BeCdSn2P4 (I-4) / AMSET without the carriers' screening of phonons (r²SCAN's bands fitted to HSE06's, with spin-orbit coupling) / μ$_e$ (n = 10¹⁹ cm⁻³, 600 K, AMSET): 102 cm²/Vs
Cd$_2$OS (I-42d) / Boltzmann equation in r²SCAN / relative coherence contribution to the lattice thermal conductivity at 300 K (BTE, r2SCAN): 2.47 % / lattice thermal conductivity anisotropy ratio κ$_{max}$/κ$_{min}$ at 300 K (BTE, r2SCAN): 1.09 / smallest eigenvalue of the κ$_L$ tensor at 300 K (r2SCAN-BTE): 4.96 W/(m·K) / mean relative phonon linewidth at 300 K (BTE, r2SCAN): 1.26 % / r²SCAN-calculated mean κ$_{ph}$ at 300 K: 5.25 W/(m·K)
distorted perovskite strontium hafnium sulfide / r²SCAN+rVV10 / net spin moment: 0.00 μB per atom
wurtzite-derived Mg$_2$SbN$_3$ / HSE06 / computed minimum direct band gap: 2.77 eV / D$_{calc}$: 4.38 g/cm3 / energy relative to competing phases: 43 meV/atom
scandium monogermanide (Cmcm) / r²SCAN / r2SCAN λ⟨ω²⟩ with spin-orbit correction where applied: 141 meV² / ω$_{log}$: 19.9 meV
YIrGe$_2$ (Immm) / r²SCAN / K$_0$: 134 GPa
LiMgIn (P6$_3$/mmc) / r²SCAN / bandwidth of hyperbolic dispersion: 0.00 eV / chroma C*: 4 / color coordinate L*: 89 / a*: -1 / CIELAB b*: 4 / plasma energy (minimum over polarisation directions): 6.12 eV
stannite Cu$_2$CdSiTe$_4$ (I-42m) / ensemble Monte Carlo (on r²SCAN's valleys corrected by HSE06) / electron drift velocity v$_d$ at E = 20 kV/cm: 0.799 10⁷ cm/s
Co8Pt3 (C2/m), (001) surface / r²SCAN / vacuum work function: 4.51 eV
Nb$_3$W$_2$Mo$_4$(0001) (P-3m1) / r²SCAN / surface energy γ: 2.96 J/m²
KIO4 (I41/a) / HSE06 / computed bandgap: 4.59 eV
orthorhombic calcium bismuth tantalate(100) / r²SCAN+rVV10 / surface energy γ: 1.06 J/m²
intermetallic TmCo2Ga3 (Cmcm) / r²SCAN / E$_f$: -0.40 eV atom⁻¹
KZn4P3 (potassium zinc phosphide) (R-3m) / DD-r²SCANH with spin-orbit coupling / computed bandgap: 1.28 eV
KV$_3$O$_7$ (C2/m) / r²SCAN / E$_f$: -2.60 eV atom⁻¹
Sr$_3$Pd$_2$Au$_3$ (P-62m) / r²SCAN / K$_0$: 60 GPa
RbAgPS$_3$ (P-1) / HSE06 / computed bandgap: 3.25 eV
V3SCl7 (P3m1) / r²SCAN+rVV10 / net spin moment: 0.00 μB per atom
gamma-magnesium dihydride(010) / r²SCAN+rVV10 / surface energy γ: 0.67 J/m²
Heusler Ni$_2$TiIn(331), no spin / r²SCAN / surface energy γ: 1.84 J/m²
In$_4$S$_3$ (Pnnm), temperature: 600, carriers: holes, doping: 19 / phonons at Γ and the response to a field (r²SCAN+rVV10) / static dielectric constant used in AMSET: 24.9 / effective polar phonon frequency in energy units: 21 meV
CdGaSbTe (R3m), temperature: 300 / HSE06 / HSE06 BTE lattice thermal conductivity κ$_L$ in the best-conducting direction at 300 K: 8.57 W/(m·K) / Tr(κ$_L$)/3 of the isotope-pure crystal at 300 K from the phonon Boltzmann equation with HSE06: 8.19 W/(m·K) / fraction of the scattering of heat-carrying phonons arising from four-phonon (4ph) processes in an HSE06 Boltzmann transport calculation at 300 K: 18.8 % / mean free path above which phonons carry half of the heat at 300 K (Boltzmann transport, HSE06): 65.4 nm / a-axis lattice thermal conductivity at 300 K (BTE, HSE06): 8.57 W/(m·K) / κ$_{ph}$,b (300 K, HSE06 BTE): 8.57 W/(m·K)
PdAg2S (Cmcm) / r²SCAN / shear modulus: 15 GPa / Young modulus: 43 GPa
Mg4ZnSe5 (R3m) / TASK / computed bandgap: 3.57 eV